Simulation summary

rev-vdW-DF2 run on solid Sn3(Me)6S3, molecular crystal, space group P21/c, 8 formula units per primitive cell finished: frequency of the lowest optical mode at the Γ point = 1 1/cm
rev-vdW-DF2 run on solid Ga(iPr-guan)3, molecular crystal, space group P-1, 2 formula units per primitive cell, hypothetical packing copied from the In analogue finished: frequency of the lowest optical mode at the Γ point = 28 1/cm
rev-vdW-DF2 run on solid Mo2Cl10, molecular crystal, space group P21/c, 4 formula units per primitive cell (remark: the crystal's vibrations may need more k-points; the crystal's electronic state is unsure) finished: frequency of the lowest optical mode at the Γ point = 24 1/cm
rev-vdW-DF2 run on solid Zn(C8H14NO)2 (C8H14NO has SMILES CCCN=C(C)C=C(C)[O-]), crystal of discrete molecules, C2, 2 f.u. per primitive cell finished: frequency of the lowest optical mode at the Γ point = 26 1/cm